Calculated properties

NiSi$_{2}$ (#225), yttrium diffusing by the vacancy mechanism, Ni sublattice, paired with V_Ni, rich limits at the elemental references or the onset of spontaneous vacancy formation, other compounds not considered by PBEsol on r2SCAN geometries (remark: the same calculation in r2SCAN missed its lab check; diffusion in real samples may be far faster) → activation energy for diffusion including vacancy formation in the nickel-rich limit 3.18 eV, activation energy for diffusion including vacancy formation in the silicon-rich limit 1.82 eV
ferroelectric orthorhombic (Pca2_1) Hf$_{0.5}$Zr$_{0.5}$O$_{2}$(111) sandwiched between short-circuited Rh(111) electrodes, 6 cation planes thick, ordered alloy, fcc Rh strained to fit the film, abrupt single-domain model, polarization counted from cubic fluorite, with 1 O added for each outermost cation at its top interface, polarized toward the top interface by RPBE on r2SCAN+rVV10 geometries (remark: not checked against measurements) → change in electron barrier height at the top interface relative to the stoichiometric interface 0.72 eV
amorphous oxide of In and Zn in the atomic ratio 1:3, Zn atom (bonded to 4 O; 2.95 Å from the defect) at interstitial H (charge -1; as a hydroxyl; nearest metals In at 2.6 Å, Zn at 2.7 Å, In at 2.7 Å, Zn at 2.9 Å and Zn at 2.9 Å) by r2SCAN (remark: not checked against measurements; a learned potential made the glass; it may ionize in a larger cell; metals trap two of the electrons, and in HSE06 such forms are almost never as stable as charge +1; includes a lasting rearrangement of the glass; without the cell's charged background, about 0.2 eV higher per unit of positive charge; with the core hole its sign may differ) → initial-state Zn 1s core-level shift (CLS) from the mean Zn binding energy in the defect-free film 0.38 eV, initial-state Zn 1s core-level binding energy shift relative to the same atom in the defect-free structure 0.54 eV
HI on ethylbenzene-modified Mo(110) (1.7 ethylbenzene molecules nm⁻²), 1.75 nm² cell, PhEt: ethylbenzene by rev-vdW-DF2 (remark: the search may have missed a lower arrangement of the layer) → nearest surface Mo distance from adsorbate I 2.81 Å, I–H bond length in the adsorbate 1.84 Å